When a vacancy on the N sublattice in β-Si3N4 is calculated with r²SCAN, against HSE06's band edges, the deepest defect level measured from the nearest band edge is 2.87 eV.